CuHf in Pm3̄m, no. 221; PBE (remark: doubtful: it includes the strain energy of another functional's geometry); energy per atom referenced to the Cm structure 40.83 meV per atom
CuPt-ordered In₀.₅Ga₀.₅Sb in R3m, no. 160; revPBE (remark: doubtful: it includes the strain energy of another functional's geometry); energy per atom referenced to the Cm structure -167.3 meV per atom
ordered Si₀.₅Sn₀.₅ in P6₃mc, no. 186; PET-MAD-S 1.6 (machine-learned potential); energy per atom referenced to the Cm structure 32.23 meV per atom
MgZnO2 in P3m1; PBE (remark: doubtful: it includes the strain energy of another functional's geometry); energy per atom referenced to the Cm structure -1.33 meV per atom
ordered Ga₀.₅Al₀.₅Sb in P4̄m2, no. 115; MACE-MPA-0 (machine-learned potential); energy per atom referenced to the Cm structure 1.01 meV per atom
ordered Si₀.₅Ge₀.₅ in P6₃/mmc, no. 194; PBEsol+SOC (remark: doubtful: it includes the strain energy of another functional's geometry); energy per atom referenced to the Cm structure 243.2 meV per atom
2H-carborundum, wurtzite starting geometry; PBEsol (remark: doubtful: it includes the strain energy of another functional's geometry); energy per atom referenced to the Cm structure -604.2 meV per atom
Cd4SeTe3 in Pmm2; r2SCAN; energy per atom referenced to the Cm structure -5.45 meV per atom